Simulation summary

- dissociation of adsorbed cyclo[CH2CH2CH2CH2CHCH] into cyclo[CH2CH2CH2CHCHCH]* and H* on Si/Ti-terminated Ti5Si3(0001): rev-vdW-DF2 (remark: the program warned about an electronic state) C-H bond length in the transition state (breaking bond) 1.73 angstrom, imaginary frequency of the transition state (magnitude, rigid slab) 845 cm-1, transition-state net Bader charge of the adsorbate -0.99 e, ΔE_ZPE‡ for the forward reaction -0.17 eV
- Si(100)-(2×1), with one F on each dimer atom, N atom (bonded to 2 C and Zr, and to Si of the surface) of intact adsorbed Zr(NMe2)4, coverage 0.85 per nm²: r2SCAN ΔSCF on r2SCAN+rVV10 geometries (remark: its lab check passed, but had no case like this; at best metastable, as a reacted form is lower) N 1s binding energy (referenced to the vacuum level of the adsorbate-free surface, calibrated to one measured line) 404.99 eV
- amorphous ternary oxide containing gallium and zinc in a mole ratio of 1 to 1, O atom (bonded to 3 Ga and 1 Zn; to 2 Ga and 1 Zn without the defect; 2.88 Å from the defect) at interstitial H (charge -1; as a hydroxyl; nearest metals Zn at 2.4 Å, Zn at 2.5 Å, Ga at 2.6 Å, Zn at 2.7 Å and Ga at 2.9 Å): HSE06 on r2SCAN geometries (remark: such values missed their lab check; a learned potential made the glass; metals trap two of the electrons; the sign means little, as η is near 1) ¹⁷O C_Q -3.19 MHz
- N-adsorbed Al(100) (θ = 6.3 N/nm², initially adsorbate-free surface), reaction N(g) → N(surface), lateral cell area of 1.27 nm²: RPBE//r2SCAN+rVV10 (remark: r2SCAN+rVV10 missed its lab check; a rebuilt layer, which a real surface needn't reach) mean reaction energy between zero coverage and this coverage -6.39 eV
- non-crystalline Ga2O3, O vacancy holding one H (charge 0; as H on metal; the missing O was bonded to 3 Ga; nearest metals Ga at 1.5 Å, Ga at 2.0 Å, Ga at 3.0 Å, Ga at 3.2 Å and Ga at 3.3 Å): LAK on r2SCAN geometries (remark: not checked against measurements; a learned potential made the glass; this form is never the stable one in HSE06) overall ESR hyperfine broadening from In, Ga and H nuclei (standard deviation σ) 92.5 mT, rms width of the whole ESR spectrum from In, Ga and H hyperfine coupling with the dominant nucleus omitted 42.1 mT, participation ratio P of the spin distribution (~180-atom cell, whole cell = 1) 0.039
- gaseous ZnCl(hmds), name: (bis(trimethylsilyl)amido)chlorozinc: binary-encounter-Bethe (BEB) theory on G0W0 levels//ωB97X-D3(BJ) (remark: not checked against measurements) total electron-impact ionization cross section at 10 eV 0.116 Å², total electron-impact ionization cross section at 12 eV 0.966 Å², total electron-impact ionization cross section at 15 eV 4.46 Å², total electron-impact ionization cross section at 20 eV 12.4 Å², total electron-impact ionization cross section at 30 eV 23.4 Å², total electron-impact ionization cross section at 50 eV 32.0 Å²
- α-cristobalite SiO2(101) surface with 4.9 single silanol groups/nm², reaction O-InMe2* + glycol → O-InMe(OCH2CH2OH)* + CH4 (co-reactant's ligand exchange; following O-H* + InMe3 → O-InMe2* + CH4; the grafted In is bonded to one O and one OH of the surface), periodic cell with a 1.63 nm² cross section: transition-state theory on HSE06-D3(BJ)//r2SCAN+rVV10 (remark: r2SCAN+rVV10 missed its lab check on barriers) log10 k for the surface reaction of the adsorbed reactant (k in s⁻¹, 100 °C) -3.1, log10 k for the surface reaction of the adsorbed reactant (k in s⁻¹, 200 °C) 0.1, log10 k for the surface reaction of the adsorbed reactant (k in s⁻¹, 300 °C) 2.2, log10 k for the surface reaction of the adsorbed reactant (k in s⁻¹, 400 °C) 3.6
- water attack on cluster-modeled ZrO2 (Zr(OH)F2-OZr(OH)3) with Zr-O bond rupture in aqueous solution, extra explicit H2O: 3, medium: pure water, reaction: hydrolysis: r2SCAN-D4/SMD//B3LYP-D4 (remark: this method missed its lab check; includes the metal's uptake of water; the metal may hold too few waters; forms with a further bridge, which can be much lower, were left out) G(reactant complex) − G(separated reactants) at 25 °C -97.2 kJ/mol, ΔG‡ (Zr–O cleavage, 25 °C, vs. separated reactants) -51.2 kJ/mol, ΔG(separated reactants → product complex) at 25 °C -65.3 kJ/mol
- HF-mediated aqueous cleavage, with H3O⁺, of the Si-Si bond of Si(OH)F-Si on a cage edge, in a ten-atom silicon cluster model capped with H mimicking a (100) face, 3 additional explicit waters, 1 M preassociated etchant, second alternative path, associative mechanism: PBE0-D3(BJ)/SMD//B3LYP-D4 (remark: this method missed its lab check) largest free energy barrier at 25 °C measured from the reactants or any preceding minimum 95.1 kJ/mol
- amorphous InGaZnO4 of low density (4.75 g/cm³), Ga atom (bonded to 4 O; 3.26 Å from the defect) at an O vacancy with one H 4.3 Å away (charge +1; as H on metal; the missing O was bonded to 2 In and 1 Ga; the metals nearest to the vacant site are Ga at 1.9 Å, In at 2.4 Å, In at 2.9 Å, Zn at 3.3 Å and Zn at 4.0 Å): r²SCAN (remark: such values missed their lab check; a learned potential made the glass) ⁷¹Ga NMR quadrupolar coupling parameter C_Q -19.3 MHz, η (EFG) 0.71
- amorphous ternary oxide containing indium and zinc in a mole ratio of 1 to 2, O atom (bonded to 1 In and 3 Zn; 3.06 Å from the defect) at an O vacancy (charge +2; the missing O was bonded to 2 In and 2 Zn; nearest metals Zn at 2.3 Å, Zn at 2.3 Å, In at 2.7 Å, In at 3.0 Å and Zn at 3.0 Å): r²SCAN (remark: such values missed their lab check; a learned potential made the glass) ¹⁷O C_Q -1.31 MHz, η (EFG) 0.75
- interstitial hydrogen in the Σ5 (310)[001] symmetrical tilt grain boundary of face-centred cubic Cu, 1 H atom per 0.20 nm² of GB, loaded normal to the GB at 0 K, lateral dimensions fixed, 40-site bicrystal, minimum width 3.6 Å, GB spacing 12 Å, strain relative to the clean bicrystal length, tension positive: PBEsol normal stress σ at a strain of 15.75% 13.4 GPa, normal stress σ at a strain of 16.5% 12.6 GPa
- amorphous In-Ga-Zn-O (In:Ga:Zn = 2:1:3), O atom (neighbours Zn at 1.83 Å (which has 3 O), Zn at 1.96 Å (4 O), Zn at 2.02 Å (4 O), In at 2.40 Å (6 O); 2.82 Å from the defect) at an O vacancy (charge +2; the missing O was bonded to 1 Ga and 3 Zn; nearest metals Zn at 2.2 Å, Ga at 2.2 Å, Zn at 2.2 Å, Zn at 2.6 Å and Ga at 3.2 Å), convolved with a 1 eV broadening function, energies calibrated on the observed peak of ZnO: LAK with a full core hole on r2SCAN geometries (remark: such values missed their lab check; a learned potential made the glass; includes a lasting rearrangement of the glass) O K-edge XANES onset energy at σ = 0.25 Mb 531.50 eV, normalized first moment of the O K-edge XAS spectrum over 528–548 eV 538.47 eV, position of the 1st of 6 absorption peaks at the O K edge 532.8 eV, absorption peak position E_peak at the O K edge (peak 2 of 6) 534.2 eV, O K-edge XAS peak energy E_peak (3rd of 6) 535.5 eV, 4th peak energy in O K-XANES (of 6 peaks) 541.2 eV
- rock salt magnesium oxide, Nb_Mg defect, charge 0, spin 3/2, about Oh symmetry, nucleus: Nb with 6 O at 2.21 Å, part of the defect and with the most spin: HSE06 (remark: transition-metal guests' couplings missed their lab check; the orbital term is left out, and may be large) dipolar ⁹³Nb hyperfine coupling T (A∥ = A_iso + 2T) 0.00 MHz
- Au (gold) in Fm-3m, No. 225, N_i defect, in equilibrium with NH3 and H2 at 1 bar each, compound phases excluded: r2SCAN+rVV10 on rescaled r2SCAN geometries (remark: the same calculation in r2SCAN missed its lab check on heats of solution) log10 of the equilibrium concentration of dissolved N in atoms per host atom at 100 °C -58.4, log10 of the equilibrium concentration of dissolved N in atoms per host atom at 400 °C -31.7, log10 of the equilibrium concentration of dissolved N in atoms per host atom at 800 °C -19.1
- bixbyite indium oxide, V_O–Sn_In center, 6-fold O-coordinated In site, mean distance 2.19 Å, total magnetic moment 0 μB for q = +3 and 1 μB for q = +2: HISS (remark: one charge is never the lowest (negative U); the pair isn't bound at some charges; the host also self-traps holes; from an extrapolated curve; such barriers missed their lab check, and real ones can be far lower) Marcus activation energy for hole capture by the defect in charge state +2 1.73 eV